| crystal | space group | system | theory | result |
|---|---|---|---|---|
| RhAg2 | I4/mmm | - | r2SCAN+rVV10 | density of states within about 0.2 eV of the Fermi level 0.682 states/eV per atom; mean Fermi velocity 4.974 10⁵ m/s; spin polarisation near the Fermi level -50.21 %; largest spin moment on one atom 0.819 μB |
| intermetallic VPt$_{2}$Al | Fm$\bar{3}$m, cubic | - | rSCAN | density of states within about 0.2 eV of the Fermi level 0.676 states/eV per atom; mean Fermi velocity 4.509 10⁵ m/s; spin polarisation near the Fermi level 31.80 %; largest spin moment on one atom 2.040 μB |
| intermetallic ZrNiAl | P6$_{3}$/mmc, hexagonal | - | r2SCAN+rVV10 | density of states within about 0.2 eV of the Fermi level 0.493 states/eV per atom |
| LaRu$_{2}$Cu$_{2}$C (lanthanum ruthenium copper carbide) | P4/mmm, tetragonal | - | r2SCAN+SOC | density of states within about 0.2 eV of the Fermi level 0.771 states/eV per atom |
| La2Rh4NiPdB2 | I4/mmm | +3% uniaxial strain along [001] | DFT-r2SCAN | density of states within about 0.2 eV of the Fermi level 0.207 states/eV per atom; energy relative to the unstrained cell 8.604 meV/atom; uniaxial stress, positive in tension 5.902 GPa |
| Ag$_{3}$Te$_{2}$ (silver telluride) | P4mm, tetragonal | - | DFT-PBEsol | density of states within about 0.2 eV of the Fermi level 0.458 states/eV per atom; shear modulus (Hill average) 12.64 GPa; Young's modulus (Hill average) 35.25 GPa; elastic constant C11 76.81 GPa; elastic constant C12 39.44 GPa; elastic constant C13 45.88 GPa |
| intermetallic VRuIrGa | F$\bar{4}$3m, cubic | - | PBEsol+SOC | density of states within about 0.2 eV of the Fermi level 1.038 states/eV per atom; largest spin moment on one atom 0.918 μB; largest orbital moment on one atom, in size 0.031 μB |
| InAl$_{2}$PBi$_{2}$ | P3m1, trigonal | same cell size and shape as InAl$_{2}$PSb$_{2}$ | DFT-PBEsol | density of states within about 0.2 eV of the Fermi level 0.181 states/eV per atom |
| HfCuSi2 | P4/nmm | - | MGGAC | density of states within about 0.2 eV of the Fermi level 0.378 states/eV per atom |
| MgRuSn | Pmmm | on the lattice of MgRuGa | HISS | density of states within about 0.2 eV of the Fermi level 0.297 states/eV per atom; mean Fermi velocity 9.624 10⁵ m/s |
| K$_{2}$HfTaO$_{6}$ (potassium hafnium tantalum oxide) | Fm$\bar{3}$m, cubic | - | DFT-PBEsol | density of states within about 0.2 eV of the Fermi level 0.522 states/eV per atom; shear modulus (Hill average) 98.89 GPa; Young's modulus (Hill average) 248.8 GPa; elastic constant C11 382.8 GPa; elastic constant C12 65.28 GPa; elastic constant C44 71.32 GPa |
| SrMgZn$_{2}$Ge$_{2}$ (strontium magnesium zinc germanide) | P$\bar{3}$m1, trigonal | - | DFT-PBEsol | density of states within about 0.2 eV of the Fermi level 0.213 states/eV per atom; shear modulus (Hill average) 30.06 GPa; Young's modulus (Hill average) 76.46 GPa; elastic constant C11 126.3 GPa; elastic constant C12 42.11 GPa; elastic constant C13 36.70 GPa |
| AuCoSe$_{2}$ (gold cobalt selenide) | P6$_{3}$/mmc, hexagonal | same cell size and shape as AuCoS$_{2}$ | DFT-r2SCAN | density of states within about 0.2 eV of the Fermi level 0.162 states/eV per atom |
| intermetallic BaLa$_{2}$Ni | R3m, rhombohedral | - | DFT-HSE06 | density of states within about 0.2 eV of the Fermi level 1.015 states/eV per atom; mean Fermi velocity 2.058 10⁵ m/s |
| intermetallic Ta$_{2}$RuCu | Cmmm, orthorhombic | - | GAM | density of states within about 0.2 eV of the Fermi level 0.752 states/eV per atom; mean Fermi velocity 4.233 10⁵ m/s |
| CuAu | P6/mmm | - | DFT-PBEsol | density of states within about 0.2 eV of the Fermi level 0.327 states/eV per atom |